Computed values

1. LuAl(BO3)2 in R-3, temperature: 300, grain: 20, mass of: Lu, mass: 45.0: Boltzmann equation in r2SCAN, with Lu's mass set to 45 average lattice thermal conductivity at 300 K for a grain size of 20 nm (BTE, r2SCAN, atomic mass of one element modified) 6.85 W/m·K